First-principles data

formula  system  functional  remark  result
Ru(0001) surface with a 1/4 ML p(2×2) oxygen adlayer in hcp hollow sites  surface Ru atom (bonded to H and 9 Ru; 1.2 Å below the adsorbate-free surface's top heavy atom; one of 2 alike) beside intact adsorbed HfCp(NMe2)3, 0.99 nm⁻² coverage  RPBE ΔSCF on r2SCAN+rVV10 geometries  its lab check passed, but had no case like this  EB(Ru 3d5/2) (EF = 0, calibrated to one experimental line) 279.59 eV; Ru 3d5/2 CLS relative to the substrate component -0.41 eV
pristine RuAl(110)  surface Ru atom (bonded to H, 6 Al and 4 Ru, and to Ge of the adsorbate; 0.1 Å above the adsorbate-free surface's top heavy atom; one of 2 alike) beside reacted GeH4 (split into GeH2 (on Ru) and 2 × H (on Ru)), 1.00 nm⁻² coverage  RPBE ΔSCF on r2SCAN+rVV10 geometries  its lab check passed, but had no case like this; its calibration, in a metal, may not carry over; other products may be lower  EB(Ru 3d5/2) (EF = 0, calibrated to one experimental line) 278.92 eV